Calculated properties

According to DFT-PBEsol, a neutral indium-on-silver antisite in AgIn2Sr [Cmcm] (32-atom supercell, elemental reference states) has a formation energy E_f of 0.1 eV.